When Li_Mg (12-fold site) in Mg₈YAg₄ (No. 12) (substitution level 1/16) is calculated with DFT-HSE06 (remark: doubtful: it includes the strain energy of another functional's geometry), the substitution energy is 0.06 eV. When Ga_Sn in ordered PbSnSe₁.₅Te₀.₅ (No. 47) (substitution level 1/8) is calculated with optPBE-vdW (remark: doubtful: it includes the strain energy of another functional's geometry), the substitution energy is 0.43 eV. When Al_Ga in BaRh₂GaAs (No. 107) (substitution level 1/5) is calculated with DFT-r2SCAN, the substitution energy is 0.02 eV. When Si_Sn in chalcopyrite zinc tin arsenide (substitution level 1/8) is calculated with PET-MAD-S 1.6 (machine-learned potential), the substitution energy is 0.13 eV. We ran DFT-r2SCAN on Se_S in Y₈CTe₃S₃ (No. 166) (substitution level 1/6) and found that its substitution energy is 0.62 eV. When Ni substituting for Au in TaRuAu (I4mm) (1 in 9) is calculated with MACE-MPA-0+D3(BJ) (machine-learned potential), the substitution energy is 0.27 eV. We ran DFT-HSE06 on Sn_Al (7-fold site) in SrCu₂Al₃ (No. 63) (substitution level 1/12) and found that its substitution energy is 0.18 eV. When Y_La in LaCo₂BP (No. 107) (substitution level 1/5) is calculated with MS-B86bl (remark: doubtful: it includes the strain energy of another functional's geometry), the substitution energy is -0.03 eV. When Hf_In (next to 2 As and 2 Sb) in ordered In₀.₇₅Ga₀.₂₅As₀.₇₅Sb₀.₂₅ (No. 6) (substitution level 1/12) is calculated with r2SCAN+rVV10+SOC (remark: doubtful: it includes the strain energy of another functional's geometry), the substitution energy is 0.51 eV. When Cu_Pb in lead(II) oxide (No. 87) (substitution level 1/12) is calculated with r2SCAN+rVV10, the substitution energy is 1.49 eV. When F_O in Sr₅Bi₂O₂ (No. 123) (substitution level 1/8) is calculated with SevenNet-l3i5 (machine-learned potential), the substitution energy is -0.46 eV. We ran r2SCAN+D3(BJ)-ATM on Sn substituting for Sb (site 2 of 8) in Ga5Al3Sb8 (Cm) (1 in 24) (remark: doubtful) and found that its substitution energy is 0.77 eV.